{"formula": "trigonal HfNb2VN4 (hafnium niobium vanadium nitride)", "sg": "P3m1, trigonal", "case": "(11-20) face, 7.4 Å thick", "xc": "DFT (r2SCAN)", "remark": "doubtful", "calculated band gap [eV]": 0.00}
{"formula": "cubic Ti-Nb-Mo compound TiNbMo2", "sg": "Fm-3m, cubic", "xc": "MS-PBEl", "calculated band gap [eV]": 0.00}
{"formula": "monoclinic Ca1 Cl1 O1", "sg": "C2/m, monoclinic", "case": "2D form, N = 3 layers", "xc": "r2SCAN+D3(BJ)", "calculated band gap [eV]": 3.48}
{"formula": "monoclinic Bi1 Ga1 Sb2 Te6", "sg": "Cm, monoclinic", "xc": "HSE03", "calculated band gap [eV]": 0.57}
{"formula": "monoclinic As1 Sc5 Te5", "sg": "C2/m, monoclinic", "case": "(100) face, 6.0 Å thick", "xc": "hybrid DFT (HSE06)", "calculated band gap [eV]": 0.00}
{"formula": "tetragonal Zr4RhGe (zirconium rhodium germanide)", "sg": "I422, tetragonal", "case": "(100) face, 9.8 Å thick", "xc": "HISS+SOC", "calculated band gap [eV]": 0.00}
{"formula": "PrTeCl", "sg": "P4/nmm", "xc": "mBEEF", "calculated band gap [eV]": 0.00}
{"formula": "Ti2Au2C", "sg": "R-3m", "case": "(10-11) surface, 10.5 Å film", "xc": "hybrid DFT (HSE06)", "calculated band gap [eV]": 0.00}
{"formula": "orthorhombic Al2Se3 (dialuminum triselenide)", "sg": "Imm2, orthorhombic", "case": "(110) face, 7.3 Å thick", "xc": "hybrid DFT (HSE06)", "calculated band gap [eV]": 3.42, "experimental value": "bulk Al2Se3 (wurtzite, P63mc): band gap 3.1 eV (298 K)"}
{"formula": "tetragonal LuMnRuSi2 (lutetium manganese ruthenium silicide)", "sg": "I-4m2, tetragonal", "xc": "hybrid DFT (HSE06)", "calculated band gap [eV]": 0.00}
{"formula": "ScTe", "sg": "P63/mmc", "case": "(11-20) surface, 8.1 Å film", "xc": "HISS", "calculated band gap [eV]": 0.00}
{"formula": "orthorhombic CoNiSi (cobalt nickel silicide)", "sg": "Pnma, orthorhombic", "case": "(110) face, 4.4 Å thick", "xc": "HSE03", "calculated band gap [eV]": 0.00}
{"formula": "tetragonal Cr-Rh compound CrRh8", "sg": "I4/mmm, tetragonal", "xc": "hybrid DFT (HSE06)", "calculated band gap [eV]": 0.00}
{"formula": "monoclinic Mg-Pt-Ag-Pd compound Mg4Pt2AgPd5", "sg": "C2/m, monoclinic", "xc": "hybrid DFT (HSE06)", "calculated band gap [eV]": 0.00}
{"formula": "tetragonal Nb-Pt-Ga compound Nb6PtGa", "sg": "I4/mmm, tetragonal", "case": "(100) face, 11.9 Å thick", "xc": "HSE12s", "calculated band gap [eV]": 0.00}
{"formula": "monoclinic MgLu2TiO6 (magnesium lutetium titanium oxide)", "sg": "P21/c, monoclinic", "case": "(010) face, 5.5 Å thick", "xc": "DFT (r2SCAN)", "calculated band gap [eV]": 3.75}
{"formula": "rhombohedral Au1 Br1 Ca2 O2", "sg": "R-3m, rhombohedral", "case": "(11-20) face, 3.8 Å thick", "xc": "hybrid DFT (HSE06)", "calculated band gap [eV]": 3.63}
{"formula": "tetragonal Hg2 Mg2 S3 Te1", "sg": "P4mm, tetragonal", "xc": "DFT (PBEsol)", "calculated band gap [eV]": 0.00}
{"formula": "TaCo4Al5", "sg": "P4/mmm", "case": "(110) surface, 4.0 Å film", "xc": "hybrid DFT (HSE06)", "calculated band gap [eV]": 0.00}
{"formula": "Mg3ZnO4", "sg": "Cm", "case": "(010) surface, 6.6 Å film", "xc": "hybrid DFT (HSE06)", "calculated band gap [eV]": 4.11}
{"formula": "CoPSe", "sg": "Pbca", "xc": "HSE12", "calculated band gap [eV]": 1.82}
{"formula": "tetragonal Al1 Ga2 N1 P2", "sg": "I-4m2, tetragonal", "case": "(100) face, 7.3 Å thick", "xc": "AM05", "calculated band gap [eV]": 0.64}
{"formula": "orthorhombic Ti-Co-Al compound TiCoAl", "sg": "Cmcm, orthorhombic", "case": "(001) face, 10.0 Å thick", "xc": "HSE12", "calculated band gap [eV]": 0.00}
{"formula": "BaSn5Te6", "sg": "C2/m", "case": "(010) surface, 20.4 Å film", "xc": "hybrid DFT (HSE06)", "calculated band gap [eV]": 0.73}
{"formula": "Ti-Rh-Cu compound Ti2Rh3Cu", "case": "(10-10)-oriented slab, approximately 7 Å thick, {211} in cubic notation, with gold replacing the outermost copper", "xc": "HSEsol", "calculated band gap [eV]": 0.00}
{"formula": "monoclinic Ca1 Cl1 In1 O2", "sg": "C2/m, monoclinic", "case": "(100) face, 21.6 Å thick", "xc": "HISS", "calculated band gap [eV]": 4.10}
{"formula": "monoclinic RuSnSe (ruthenium tin selenide)", "sg": "P21/c, monoclinic", "case": "(001) face, 8.8 Å thick", "xc": "DFT (r2SCAN)", "calculated band gap [eV]": 0.00}
{"formula": "Sc3Zr", "sg": "P-6m2", "xc": "DFT-LDA", "calculated band gap [eV]": 0.00}
{"formula": "orthorhombic UMoC2 (uranium molybdenum carbide)", "sg": "Pnma, orthorhombic", "case": "(010) face, 7.9 Å thick", "xc": "hybrid DFT (HSE06)", "calculated band gap [eV]": 0.00}
{"formula": "YBiO2I2", "sg": "P4mm", "case": "sheet, 2 layers", "xc": "HSE06+D3", "calculated band gap [eV]": 2.31}
{"formula": "orthorhombic Nb3VS8 (niobium vanadium sulfide)", "sg": "Imm2, orthorhombic", "xc": "HSE06+D3(BJ)", "calculated band gap [eV]": 0.00}
{"formula": "orthorhombic Al2 As3 B1", "sg": "Imm2, orthorhombic", "xc": "optPBE-vdW", "calculated band gap [eV]": 0.86}